* N dangling bond backed by two Si and one Ga, with the N replaced by O, near the Si₃N₄/polar Al₀.₂₅Ga₀.₇₅N interfaces, 1.4 Å into the amorphous Si3N4 from interface 1, the metal face, (0001), of Al0.25Ga0.75N against Si3N4: HSE06 (remark: one site in one model; a metastable level; the defect moves or rebonds away from this site; the carrier is trapped on other atoms nearby; this method missed its lab check) ε(+1/0) − E_VBM, Al₀.₂₅Ga₀.₇₅N 1.03 eV
* near-interface V_Al, SiO₂ on the polar faces of Al₀.₂₅Ga₀.₇₅N, 3.9 Å into the Al0.25Ga0.75N from interface 2, the N face, (000-1), of Al0.25Ga0.75N against SiO2, at a site bonded to 4 N: TASK (remark: one site in one model; a metastable level in HSE06; the same calculation in HSE06 missed its lab check) ε(0/-1) − E_VBM, Al₀.₂₅Ga₀.₇₅N 1.20 eV
* near-interface H_i at the Al₀.₂₅Ga₀.₇₅N(0001)/Al₂O₃ interface, 4.6 Å into the amorphous Al2O3 from interface 2, the N face, (000-1), of Al0.25Ga0.75N against Al2O3, bonded to 1 O at charge +1, bonded to 1 Al at charge -1: HSE06 (remark: one site in one model; its depth differs with its charge; this method missed its lab check) ε(+1/-1) − E_VBM, Al₀.₂₅Ga₀.₇₅N 3.19 eV, CTL (+1/-1) depth below the Al₀.₂₅Ga₀.₇₅N CBM 0.53 eV, thermodynamic charge-state transition energy (+1/-1) measured from the valence band top of amorphous Al₂O₃ 3.85 eV, CTL (+1/-1) depth below the a-Al₂O₃ CBM 1.59 eV